{"formula": "FeNi2Pd6", "sg": "Fmmm, orthorhombic", "xc": "r2SCAN", "shortest Fe–Pd distance [Å]": 2.59, "shortest Ni–Pd distance [Å]": 2.59}
{"formula": "YMn4Si2", "sg": "P42/mnm, tetragonal", "xc": "r2SCAN", "shortest Mn–Si distance [Å]": 2.50, "shortest Y–Si distance [Å]": 3.00}
{"formula": "ZrTaW", "sg": "Imma", "xc": "r2SCAN", "closest W–W contact distance [Å]": 2.68, "shortest Ta–W distance [Å]": 2.73, "shortest Zr–Ta distance [Å]": 3.17}
{"formula": "Dy3Si2O6Cl5", "sg": "C2/m", "xc": "r2SCAN", "shortest Si–O distance [Å]": 1.61, "shortest Dy–O distance [Å]": 2.21, "shortest Dy–Cl distance [Å]": 2.64}
{"formula": "Pd3Ag2Au6", "sg": "C2/m, monoclinic", "xc": "r2SCAN", "closest Au–Au contact distance [Å]": 2.82, "closest Pd–Pd contact distance [Å]": 2.84, "shortest Pd–Ag distance [Å]": 2.85, "shortest Pd–Au distance [Å]": 2.85}
{"formula": "YbAl3CmO7", "sg": "Cmm2, orthorhombic", "xc": "r2SCAN", "shortest Al–O distance [Å]": 1.73, "shortest Cm–O bond length [Å]": 2.40, "shortest Yb–O distance [Å]": 2.42}
{"formula": "BaLa4Se6", "sg": "Cmcm, orthorhombic", "xc": "r2SCAN+rVV10", "shortest La–Se distance [Å]": 2.89, "shortest Ba–Se distance [Å]": 3.19}
{"formula": "MgGa2TeO6", "sg": "C2/c", "xc": "r2SCAN", "shortest Ga–O distance [Å]": 1.82, "shortest Te–O distance [Å]": 1.99, "shortest Mg–O distance [Å]": 2.03}